{"formula": "Ba3Ge2Si2Te", "sg": "No. 8", "xc": "r²SCAN+rVV10", "volume [Å³/atom]": 33.0}
{"formula": "Ta3S2", "sg": "No. 139", "xc": "r²SCAN+rVV10", "energy of formation [eV/atom]": -0.75}
{"formula": "ZnGa2SiN4", "sg": "Pmn21", "xc": "r2SCAN", "electron mass in the lightest direction [mₑ]": 0.25, "electron mass in the heaviest direction [mₑ]": 0.28, "electrons' distance to the next band at their edge [eV]": 2.36, "electrons' least distance to the next band, among the states near their edge [eV]": 2.22, "distance from the electrons' edge to the other spin's [eV]": 0.00, "hole mass in the lightest direction [mₑ]": 1.19}
{"formula": "Li3Ba3YSc2O9", "sg": "No. 20", "case": "(110) facet", "xc": "r²SCAN+rVV10", "semilocal ionisation energy [eV]": 4.00, "semilocal electron affinity [eV]": 0.57}
{"formula": "PbHfS3", "sg": "No. 62", "xc": "r²SCAN+rVV10", "energy of formation [eV/atom]": -1.33}
{"formula": "HfZr3Sn4O12", "sg": "No. 7", "xc": "r2SCAN", "bulk modulus [GPa]": 44}
{"formula": "Sr2Sn4Te2Se3S", "sg": "P3m1", "xc": "r²SCAN+rVV10", "density [g/cm³]": 5.51, "energy above competing phases [meV/atom]": 71, "cohesive energy [eV/atom]": 3.82}
{"formula": "NaLiMgSnSe4", "sg": "No. 82", "case": "(100) facet", "xc": "r²SCAN+rVV10", "surface energy [J/m2]": 0.52}
{"formula": "yttrium oxyselenide", "sg": "No. 164", "xc": "r2SCAN", "net moment [μB/atom]": 0.00}
{"formula": "cubic nickel diphosphide", "sg": "No. 205", "case": "interstitial H atom", "xc": "r2SCAN", "change of the cell's net moment with one H atom added [μB]": 0.00}
{"formula": "ZnGa4As4S", "sg": "No. 160", "case": "(11-26) facet", "xc": "r2SCAN", "remark": "may be polar", "surface energy [J/m2]": 0.91}
{"formula": "HfGe", "sg": "Pnma", "xc": "r2SCAN", "energy of formation [eV/atom]": -0.69}
{"formula": "WMoGaB2", "sg": "No. 59", "xc": "r2SCAN", "shear modulus [GPa]": 167, "Young's modulus [GPa]": 414}
{"formula": "Ga2(SeO4)3", "sg": "R-3", "xc": "r²SCAN+rVV10", "density-of-states mass of the electrons [mₑ]": 0.51, "density-of-states mass of the holes [mₑ]": 14.00, "electrons' least distance to the next band, among the states near their edge [eV]": 1.72, "electron mass in the lightest direction [mₑ]": 0.52, "electron mass in the heaviest direction [mₑ]": 0.53, "distance from the electrons' edge to the other spin's [eV]": 0.00}
{"formula": "perovskite CaRhO3", "sg": "Pnma", "xc": "r2SCAN", "energy above competing phases [meV/atom]": 41, "cohesive energy [eV/atom]": 5.09}
{"formula": "AgGeSiP3", "sg": "No. 8", "case": "neutral Ag monovacancy, Ag-rich", "xc": "r2SCAN", "defect formation energy [eV]": 0.40}
{"formula": "MgAu3", "sg": "No. 139", "xc": "r2SCAN", "density [g/cm³]": 14.76, "energy above competing phases [meV/atom]": 7, "cohesive energy [eV/atom]": 3.40, "states at Fermi level [per eV per atom]": 0.28}
{"formula": "monoclinic lithium metazirconate", "sg": "No. 15", "xc": "HSE06", "volume [Å³/atom]": 10.1}
{"formula": "calcium orthostannate", "sg": "No. 55", "xc": "r2SCAN", "mean surface energy of the equilibrium shape [J/m²]": 1.16, "share of the equilibrium shape on its main form of face [%]": 37, "flatness of the equilibrium shape": 1.07, "elongation of the equilibrium shape": 1.44, "sphericity of the equilibrium shape": 0.90, "formation energy of a 5 nm particle [eV per atom]": -2.605}
{"formula": "AgAlCr4Te8", "sg": "No. 216", "xc": "PBEsol", "shear modulus [GPa]": 22, "Young's modulus [GPa]": 59}
{"formula": "RbK2NaMg6Sn2O12", "sg": "Cmcm", "xc": "r²SCAN+rVV10", "energy of formation [eV/atom]": -2.42}
{"formula": "K3AuO2", "sg": "No. 167", "xc": "r2SCAN", "net moment [μB/atom]": 0.00}
{"formula": "HoPaO4", "sg": "No. 141", "xc": "HSE06", "density [g/cm³]": 10.10, "energy above competing phases [meV/atom]": -149}
{"formula": "MnSe", "sg": "P63mc", "lab value": "MnSe (Fm-3m): density = 5.45 g/cm³, cohesive energy = 680 kJ/mol, or 3.52 eV per atom (heats of formation)", "xc": "r²SCAN+rVV10", "density [g/cm³]": 4.51, "energy above competing phases [meV/atom]": 25, "cohesive energy [eV/atom]": 3.98}
{"formula": "Ca3Al2As2Se2", "sg": "No. 166", "xc": "an optimally tuned hybrid with spin-orbit coupling", "calculated band gap [eV]": 1.54}
{"formula": "Zr4W3Re5", "sg": "R-3m", "xc": "r2SCAN", "net moment [μB/atom]": 0.00}
{"formula": "Cu6BN", "sg": "No. 164", "case": "(0001) facet, slab: large", "xc": "RPBE", "adsorption energy of O by RPBE [eV]": 3.80, "adsorption energy of OOH by RPBE [eV]": 5.25, "adsorption energy of O less that of OOH by RPBE [eV]": -1.45}
{"formula": "Ga2P2HCl", "sg": "P21/m", "xc": "r²SCAN+rVV10", "net moment [μB/atom]": 0.00}
{"formula": "Zn2Al", "sg": "No. 139", "case": "(105) facet, slab: large", "xc": "BEEF-vdW, on RPBE's structures", "remark": "relaxed again to a volume 8% larger than its try's", "adsorption energy of Cl by BEEF-vdW [eV]": -1.56, "adsorption energy of OH by BEEF-vdW [eV]": -1.28, "adsorption energy of Cl less that of OH by BEEF-vdW [eV]": -0.28}
{"formula": "Cu2Al2SeS3", "sg": "No. 5", "case": "(110) facet", "xc": "r2SCAN", "surface energy [J/m2]": 0.57}
{"formula": "NiCu2In5Sn", "sg": "P3m1", "xc": "r2SCAN", "adsorption energy of HCOO by r2SCAN [eV]": -1.39}
{"formula": "SrCaCuH5", "sg": "No. 40", "xc": "the study of doping limits (r²SCAN+rVV10, against HSE06's band edges)", "p-type doping limit above the valence-band top [eV]": 0.86, "n-type doping limit below the conduction-band bottom [eV]": 0.47, "lower doping limit [eV]": 0.47}